Compound, System, Method, Remark, Effective coordination number of Sb, Largest displacement of Sb from its ideal site [Å], Mean bond length of Ga [Å], Shortest bond of Ga [Å], Effective coordination number of Ga, Largest displacement of Ga from its ideal site [Å]
"Ga/Sb co-substituted rutile TiO2 (1 Ga and 1 Sb per 16 f.u., each replacing one Ti)", "most favourable arrangement found, vanishing stress tensor, Fmm2", r2SCAN+rVV10, not checked against measurements, 6, 0.01, 1.973, 1.962, 6, 0.02